Task: estimate the rev-vdW-DF2 result for beta-NbON.
Answer: formation enthalpy -1.93 eV per atom

Task: estimate the r2SCAN+U result for MnBa₂O₃ (C2/c, no. 15).
Answer: formation enthalpy -2.60 eV per atom

Task: estimate the r2SCANh result for Ba3Ga3NbSi2O14 (P321).
Answer: formation enthalpy -2.90 eV per atom

Task: estimate the r2SCAN+U result for CuAg₂GeO₄ (C2/m, no. 12).
Answer: formation enthalpy -1.03 eV per atom

Task: estimate the r2SCAN meta-GGA result for Al₂Lu₄O₉ (P2₁/c, no. 14).
Answer: formation enthalpy -3.66 eV per atom

Task: estimate the r2SCANh result for Pd₃RbO₆ (C2/m, no. 12).
Answer: formation enthalpy -0.69 eV per atom

Q: What does r2SCAN meta-GGA give for Pd₆ThPr (P4/mmm, no. 123)?
A: The formation enthalpy is -0.90 eV per atom.

Q: What does r2SCAN meta-GGA give for Cu₃SrSi₂ (C2/m, no. 12)?
A: The formation enthalpy is -0.28 eV per atom.

Q: What does r2SCAN+rVV10 give for Hf₃Cs₂Se₆ (P2₁/c, no. 14) (no spin)?
A: The formation enthalpy is -1.57 eV per atom.

Q: What does r2SCAN+U give for LiFeCr4O8 (F-43m)?
A: The formation enthalpy is -2.29 eV per atom.

Q: What does r2SCAN+rVV10 give for Sc2In4O9 (P-3c1)?
A: The formation enthalpy is -2.54 eV per atom.

Q: What does r2SCAN meta-GGA give for KSmO2 (R-3m)?
A: The formation enthalpy is -2.91 eV per atom.

Q: What does r2SCAN+rVV10 give for SnBeCu₂Te₄ (I4̄2m, no. 121)?
A: The formation enthalpy is -0.22 eV per atom.

Q: What does r2SCAN+rVV10 give for BeLi₂SiS₄ (I4̄, no. 82)?
A: The formation enthalpy is -1.23 eV per atom.

Task: estimate the r2SCAN+U result for Cr₅O₁₂ (Pbcn, no. 60).
Answer: formation enthalpy -1.82 eV per atom
As measured, it has a formation enthalpy of -1.7894 eV/atom (298 K).

Q: What does r2SCAN meta-GGA give for Sc₂PbTe₄ (P2/m, no. 10)?
A: The formation enthalpy is -1.14 eV per atom.

Task: estimate the r2SCAN meta-GGA result for SbO₂F (Cc, no. 9).
Answer: formation enthalpy -1.70 eV per atom

Task: estimate the r2SCAN meta-GGA result for Ba2V2O7 (P-1).
Answer: formation enthalpy -3.05 eV per atom

Q: What does r2SCAN+rVV10 give for Ca3Au2Bi2 (Cmmm)?
A: The formation enthalpy is -0.86 eV per atom.

Task: estimate the r2SCAN meta-GGA result for NdKO₂ (R3̄m, no. 166).
Answer: formation enthalpy -2.83 eV per atom

Q: What does r2SCAN meta-GGA give for PdAs₂O₆ (P3̄1m, no. 162)?
A: The formation enthalpy is -1.09 eV per atom.

Task: estimate the r2SCAN+rVV10 result for PdNaPS₄ (I4/mcm, no. 140).
Answer: formation enthalpy -0.66 eV per atom

Task: estimate the r2SCAN meta-GGA result for VTlO₃ (Pbcm, no. 57).
Answer: formation enthalpy -2.10 eV per atom

Q: What does r2SCAN+rVV10 give for GaMgAgTe₃ (Cm, no. 8)?
A: The formation enthalpy is -0.51 eV per atom.

Task: estimate the HSE06 hybrid DFT result for ScLiS₂ (R3̄m, no. 166).
Answer: formation enthalpy -1.97 eV per atom

Q: What does r2SCAN meta-GGA give for GaZnPS (Pmn2₁, no. 31)?
A: The formation enthalpy is -0.73 eV per atom.

Task: estimate the r2SCAN meta-GGA result for InP₃O₉ (Cc, no. 9).
Answer: formation enthalpy -2.27 eV per atom

Q: What does r2SCAN meta-GGA give for Pt₃OsSc₄ (Im3̄m, no. 229)?
A: The formation enthalpy is -1.12 eV per atom.

Task: estimate the r2SCANh result for W₂CaO₆ (Pnma, no. 62) (no spin).
Answer: formation enthalpy -2.48 eV per atom

Q: What does r2SCAN+U give for MgFe2O4 (Fd-3m)?
A: The formation enthalpy is -2.07 eV per atom.
In experiments on MgFe2O4 (Fd-3m), the formation enthalpy is -1427.7 kJ/mol, or -2.1139 eV/atom (298 K).

Q: What does r2SCAN meta-GGA give for Mg₃Y₂ (I4/mmm, no. 139)?
A: The formation enthalpy is -0.08 eV per atom.

Task: estimate the r2SCAN meta-GGA result for PtCaP (P6̄m2, no. 187).
Answer: formation enthalpy -1.27 eV per atom